Q: What does r2SCAN meta-GGA give for BaCuZnIn [R3m, no. 160]?
A: The lowest optical phonon frequency at Γ (imaginary shown as negative) is 61.44 cm^-1.